Computed values

## fluorinated β-Ga2O3 (010) surface with an F coverage of 11.6 nm⁻², top Ga atom (originally bonded to 3 F and 2 O) carrying 1 NH3, 1.37 nm² surface cell
r2SCAN+rVV10 results
remark: the surface is metastable, as it has a lower form
Ga Bader charge: 2.03 e
sum of the Bader charges of the ligands: 0.23 e
outward relaxation of the Ga atom: 0.13 angstrom
d_min(Ga–surface): 1.85 angstrom
number of remaining Ga–surface bonds: 4